DFT results

Crystal  Symmetry  System  Functional  Remark  Calculated band gap E_g [eV]
monoclinic ordered InCl0.6I0.4 (100) surface  No. 12  19.0 Å film  HSE06  -  2.28
orthorhombic Ag2 Hg1 I2 S1  No. 36  -  PBEsol  -  1.07
trigonal Ga1 Rh3 Sc2 (10-10) surface  No. 164  3.8 Å film  PBEsol+DMFT  -  0.00
tetragonal Ga2 Sc1 Zn2 (100) surface  No. 139  3.9 Å film  HSE06  -  0.00
Ge2 Nb1 Sc2 Ta1  -  (001)-cut slab, about 15 Å thick, with Zr for the outermost Sc  optB86b-vdW  -  0.00
tetragonal Al3 Fe1 Sc4 (110) surface  No. 123  9.1 Å film  HSE06  -  0.00
platinum  -  (111)-cut slab, about 9 Å thick, with Ni for the outermost Pt  HSE06  -  0.00
Ba4 In1 O1  -  (001)-cut slab, about 9 Å thick (on the ordered crystal's own axes)  HSE06  -  0.00
orthorhombic In1 La1 Zn2  No. 51  -  BEEF-vdW  -  0.00
monoclinic Mo1 S4 V1  No. 12  -  rev-vdW-DF2  -  0.00
orthorhombic F1 H3 K2 Mg1 (100) surface  No. 71  9.9 Å film  r2SCAN  -  3.83
rhombohedral Ir1 O6 Sr4  No. 167  -  MVS  doubtful: the run may have ended in a false, metastable or unconverged electronic or spin state  0.00
monoclinic thallium hexafluoroantimonate (100) surface  No. 12  7.6 Å film  HSE06  -  5.78
orthorhombic Au1 Pd6 Zn2  No. 69  -  HSE06  -  0.00
Ti2Rh3  I4/mmm  (001) surface, 7.5 Å film  PBEsol  -  0.00
monoclinic Bi1 Ca1 Cl1 O2 (010) surface  No. 11  4.1 Å film  HSE06  -  4.27
calcium carbonate-IIIb (100) surface  -  8.7 Å film  HSE06  -  5.97
rhombohedral Ir2 Ta3 Zr3  No. 155  -  r2SCAN  -  0.00
orthorhombic Li1 Na1 Po2 S2 Se2  No. 22  -  r2SCAN  -  0.00
trigonal La1 O6 Sb1 Sn1  No. 162  -  PBEsol  -  2.02
tetragonal Ag1 Sc1 Te2 (001) surface  No. 113  13.7 Å film  BEEF-vdW  -  0.90
LaPbSbO6  P312  (11-20) surface, 10.9 Å film  HISS  -  3.93
CdCo2F6  P-31m  (10-10) surface, 13.4 Å film  HISS  -  5.22
tetragonal Ti2 W1 (110) surface  No. 139  9.0 Å film  r2SCAN  -  0.00